DFT results

formula; functional; remark; result
Fm-3m Rh(111) on P3221 SiO2(10-10); r²SCAN+rVV10 with HSE06 band edges; this method failed a lab check: a barrier's change between two metals on one substrate; "Schottky barrier height for electrons 3.98 eV; Schottky barrier height for holes 3.88 eV"
tetragonal BaMoO₄(112) on top of rhombohedral TlBiS₂(0001); r²SCAN+rVV10; -; "work of separation W_sep 0.30 J/m²; minimum distance across the interface d_min 2.74 Å; interface dipole Δ -0.13 eV"